DFT results

- Y2InN (Cmcm): PBEsol (remark: without LO-TO splitting) top optical phonon 405 cm⁻¹
- AlAuScLi (F-43m): PET-OMat-S (machine-learned potential) (remark: without LO-TO splitting) top optical phonon 363 cm⁻¹
- BiMnCsCl$_{6}$ (P312): MACE-MPA-0 (machine-learned potential) (remark: without LO-TO splitting) top optical phonon 245 cm⁻¹
- Co2Pt2NiAl (P4mm): PET-OMat-S (machine-learned potential) (remark: without LO-TO splitting) top optical phonon 319 cm⁻¹